Calculated properties

With r2SCAN+rVV10, we obtain for the HBr + bare wurtzite ZnO(10-10) system (adsorbed without dissociation, 0.75/nm²) (remark: at best metastable, as a reacted form is lower in r2SCAN+rVV10) a net Bader charge on the adsorbate of 0.07 e and a vacuum level shift on adsorption of -0.43 eV.